HSE06 predicts that Na2CuAs (Cmcm) has a net moment of 0.00 μB per atom.
r²SCAN gives Hf3TaC4 (R-3m) a net moment of 0.00 μB per atom.